Computed values

We ran PET-MAD-S 1.6 (machine-learned potential) on In2AlGaSn8P4 in P-6m2 (remark: doubtful: the cell and its end members may not have kept one structure) and found that its ΔE_mix vs. P-6m2 InAlSn4P2 and P-6m2 InGaSn4P2 is 0.138 meV per atom.